r2SCAN predicts that Sr2Mg4InGe3 (space group P-4m2, No. 115) has a resistivity–mean free path product along the worst axis of 349 ×10⁻¹⁶ Ω m².

r2SCAN predicts that BaGa2Si2 (space group Cmcm) has a resistivity–mean free path product along the worst axis of 75.2 ×10⁻¹⁶ Ω m².

r2SCAN gives MgMn2Ga2 (space group P4/mbm) a resistivity–mean free path product along the worst axis of 33.2 ×10⁻¹⁶ Ω m² and a spin polarization of the current of 51 %.

r2SCAN gives Mg2PtSi2 (space group C2/m, No. 12) a resistivity–mean free path product along the worst axis of 32.3 ×10⁻¹⁶ Ω m².

r2SCAN gives TaNbAu (space group P21/m, No. 11) a resistivity–mean free path product along the worst axis of 22.9 ×10⁻¹⁶ Ω m².

r2SCAN gives Fe2SbAs3 (space group Pm, No. 6) a resistivity–mean free path product along the worst axis of 122 ×10⁻¹⁶ Ω m² and a spin polarization of the current of 15 %.

r2SCAN gives ScTa5C6 (space group C2/m, No. 12) a resistivity–mean free path product along the worst axis of 13.8 ×10⁻¹⁶ Ω m².

r2SCAN predicts that Sr2AuGa7 (space group P-4m2, No. 115) has a resistivity–mean free path product along the worst axis of 34.2 ×10⁻¹⁶ Ω m².